{"compound": "amorphous SiO₂ (OH/Si = 1/6, modeled as Si₃₆O₇₅H₆)", "system": "reaction Si-OH + H2O → Si-OH + H2O of one molecule with one Si-OH bond, at one 1.6 Å bond picked as typical, with the attacked Si bonded to 4 O, and the leaving O to 1 H and 1 Si at an angle of 126° to the bond", "method": "r2SCAN on r2SCAN+rVV10 geometries", "remark": "not checked against measurements; the glass is a bond-switching model; other bonds change too", "pre-reactive complex energy relative to the separated reactants (free molecule and empty glass) [eV]": 0.19}
{"compound": "dissociation of gas-phase SnCl₂(NH₂)₂⁺ into SnCl(NH₂)₂⁺ and Cl", "method": "ωB97M-V//ωB97X-D3(BJ)", "remark": "not checked against measurements", "energy of dissociation at 0 K [eV]": 1.77}
{"compound": "gaseous Si(vinyl)2⁺", "system": "doublet, cation of: divinylsilicon", "method": "ωB97X-D3(BJ)", "Si(center)–C(ligand) distance [Å]": 1.807, "θ(C–Si–C) [°]": 123}
{"compound": "fourth transition state in the aqueous cleavage of the Si-O bond of SiF3-OSiH3 (a cluster model of SiO2) by water (helped by H3PO4)", "system": "3 further explicit waters, etchant at 1 mol/L, associative path; at this point: Si-O breaks", "method": "ωB97M-V/SMD//B3LYP-D4", "Wiberg bond index of the Si–O bond to the leaving group": 0.12, "IAO atomic charge at the Si centre [e]": 2.08, "IAO partial charge of the leaving oxygen atom [e]": -0.89}
{"compound": "hydroxylated m-HfO₂(-111) with terminal and bridging OH coverages of 2.3 and 2.3 nm⁻²", "system": "C atom (bonded to H and 2 C; one of 3 alike) of intact adsorbed MgCp2, coverage 0.76 per nm²", "method": "r2SCAN on r2SCAN+rVV10 geometries", "remark": "partly dissociated, with a bond stretched by over 18%", "initial-state Bader charge of C (no core hole) [e]": -0.04, "net Bader charge of the core-ionized carbon atom, core-hole charge included [e]": -1.24, "ΔN_Bader of the adsorbate (core-hole state minus ground state, overestimates charge transfer)": 0.16, "range of initial-state C 1s core-level shifts among like atoms (max − min) [eV]": 0.13}
{"compound": "gaseous TiCp(NMe2)", "system": "name: (cyclopentadienyl)(dimethylamido)titanium", "method": "B2GP-PLYP-D3(BJ)//ωB97X-D3(BJ)", "remark": "not checked against measurements", "vertical ionisation energy (VIE) [eV]": 5.74, "adiabatic ionization potential with rearrangement of the cation [eV]": 5.50}
{"compound": "gas-phase dissociative ionization e⁻ + RhCp(NH3) → Rh(NH3) + Cp⁺ + 2 e⁻", "method": "PBE0-D3(BJ)//ωB97X-D3(BJ)", "remark": "not checked against measurements", "thermodynamic threshold (T = 0 K) [eV]": 11.61}
{"compound": "polar orthorhombic (Pca21) ZrO2", "system": "(001) film at -2% biaxial strain, uniform polarization reversal with the polar and spacer layers swapping roles", "method": "r2SCAN+rVV10", "remark": "this method missed its lab check; real films switch at far lower fields", "E_c (intrinsic, max. path slope, forward) [MV/cm]": 11.9, "homogeneous-switching coercive field from the path's steepest slope, backward [MV/cm]": 12.1}